First-principles data

DFT (r2SCAN) run on amorphous ternary oxide containing gallium and zinc in a mole ratio of 2 to 1, O atom (bonded to 2 Ga and 1 Zn; to 2 Ga and 2 Zn without the defect; 2.94 Å from the defect) at an O vacancy (charge +2; the missing O was bonded to 3 Ga; nearest metals Ga at 2.5 Å, Ga at 3.3 Å, Zn at 3.3 Å, Zn at 3.4 Å and Ga at 3.5 Å) (remark: not checked against measurements; a learned potential made the glass; includes a lasting rearrangement of the glass; without the cell's charged background, about 0.2 eV higher per unit of positive charge; with the core hole its sign may differ) finished: initial-state ΔBE(O 1s) vs. the O mean in the defect-free film = -0.31 eV, O 1s binding energy shift in the initial-state approximation, relative to the same atom without the defect = -0.24 eV
DFT (r2SCAN) run on amorphous ternary oxide containing gallium and zinc in a mole ratio of 1 to 5, O atom (bonded to 1 Ga and 3 Zn; 2.83 Å from the defect) at an O vacancy (charge 0; the missing O was bonded to 2 Ga and 1 Zn; nearest metals Ga at 1.5 Å, Ga at 1.5 Å, Zn at 2.1 Å, Zn at 3.0 Å and Zn at 3.4 Å) (remark: not checked against measurements; a learned potential made the glass; with the core hole its sign may differ) finished: initial-state ΔBE(O 1s) vs. the O mean in the defect-free film = 0.56 eV, O 1s binding energy shift in the initial-state approximation, relative to the same atom without the defect = 0.13 eV
DFT (r2SCAN) run on non-crystalline In–Ga–Zn oxide with [In]:[Ga]:[Zn] = 1:4:1, O atom (bonded to 1 In, 2 Ga and 1 Zn; 2.93 Å from the defect) at interstitial H (charge +1; as a hydroxyl; nearest metals Ga at 2.5 Å, Ga at 2.6 Å, Ga at 2.6 Å, Ga at 3.1 Å and Ga at 3.2 Å) (remark: not checked against measurements; a learned potential made the glass; without the cell's charged background, about 0.2 eV higher per unit of positive charge; with the core hole its sign may differ) finished: initial-state ΔBE(O 1s) vs. the O mean in the defect-free film = -0.06 eV, O 1s binding energy shift in the initial-state approximation, relative to the same atom without the defect = -0.03 eV
DFT (r2SCAN) run on amorphous ternary oxide containing gallium and zinc in a mole ratio of 1 to 1, O atom (bonded to 1 Ga and 2 Zn; 3.65 Å from the defect) at interstitial H (charge +1; as a hydroxyl; nearest metals Zn at 2.3 Å, Ga at 2.6 Å, Ga at 2.6 Å, Zn at 2.6 Å and Zn at 2.7 Å) (remark: not checked against measurements; a learned potential made the glass; without the cell's charged background, about 0.2 eV higher per unit of positive charge; with the core hole its sign may differ) finished: initial-state ΔBE(O 1s) vs. the O mean in the defect-free film = -0.27 eV, O 1s binding energy shift in the initial-state approximation, relative to the same atom without the defect = 0.10 eV